C16H30Si2 (P-1) was studied in HSE06+D3(BJ) (remark: doubtful), where its effective mass of electrons equals 8.93 mₑ.
Within r2SCAN+rVV10, orthorhombic caesium lead bromide (Pnma) (under biaxial strain of -1.5% in the (010) plane, other dimensions fixed) is found to have an effective mass of electrons of 0.70 mₑ.
Within HSE, strontium hexafluoroplumbate(IV) (R-3) is found to have an effective mass of electrons of 0.91 mₑ.
Within HSE, magnesium metaborate (I4/m) is found to have an effective mass of electrons of 0.64 mₑ.
Within GGA-PBEsol, Al6As3GaP4 (R3m) (under biaxial strain of +1.6% in the (0001) plane, other dimensions fixed) is found to have an effective mass of electrons of 0.34 mₑ.
C3H5N9 (P-1) (ε_biax = -1.5% in the (001) plane) was studied in HSEsol, where its effective mass of electrons equals 2.03 mₑ.
CaLa2O4 (Fd-3m) was studied in r²SCAN, where its effective mass of electrons equals 0.89 mₑ.
C6N6O3 (P21) was studied in rVV10, where its effective mass of electrons equals 2.49 mₑ.
C5H3At2N (Fmm2) was studied in r2SCAN+D3(BJ), where its effective mass of electrons equals 0.83 mₑ.
Br2GeI2Rb2 (I4/mmm) was studied in vdW-DF2, where its effective mass of electrons equals 0.21 mₑ.
Within r²SCAN, Li2MnSe4Si (I-42m) (under biaxial strain of +2.25% in the (001) plane, other dimensions fixed) is found to have an effective mass of electrons of 1.64 mₑ.
CFSr (C2/m) (under biaxial strain of -4.5% in the (001) plane, other dimensions fixed) was studied in HSEsol, where its effective mass of electrons equals 0.76 mₑ.
Within EV93, MgScAlHfO6 (R3) (on the lattice of MgAlGaHfO6) is found to have an effective mass of electrons of 2.06 mₑ.
SbCl5 (P21/c) (at 3 GPa) was studied in r2SCAN+D3(BJ) (remark: doubtful), where its effective mass of electrons equals 2.27 mₑ.
Zn4SeTe2S (Cm) (+0.8% uniaxial strain along [001]) was studied in GLLB-SC, where its effective mass of electrons equals 0.13 mₑ.
Within SCAN+rVV10, BaBiNaO6Ti (F-43m) (ε_biax = +0.5% in the (001) plane) (remark: doubtful) is found to have an effective mass of electrons of 0.35 mₑ.
Mg4O7Zn3 (R-3m) (ε_biax = -1% in the (0001) plane) was studied in GGA-PBEsol, where its effective mass of electrons equals 0.32 mₑ.
Within LDA, LiCuPb2Cl6 (R3) (remark: doubtful: it relaxed to a cell whose proportions differ from the given one's by over 8%) is found to have an effective mass of electrons of 0.58 mₑ.
Within TASK, C5H5ClIAs (P21/m) (at p = 1 GPa) (remark: doubtful) is found to have an effective mass of electrons of 1.55 mₑ.
Ca5MgSTe5 (Cm) (ε_biax = -0.75% in the (100) plane) was studied in GGA-PBEsol (remark: doubtful), where its effective mass of electrons equals 0.36 mₑ.
ordered Sc0.6Ga0.4N (I-4m2) (ε_biax = -3.6% in the (001) plane) was studied in r²SCAN, where its effective mass of electrons equals 0.92 mₑ.
Within r²SCAN, AsBMgO5 (P3121) is found to have an effective mass of electrons of 0.45 mₑ.
Within mBJ, Ca2GaNbO6 (I4/m) (remark: doubtful) is found to have an effective mass of electrons of 2.60 mₑ.
α-quartz germanium oxide (P3121) (uniaxial strain ε = -3% along [0001]) was studied in HSE, where its effective mass of electrons equals 0.42 mₑ.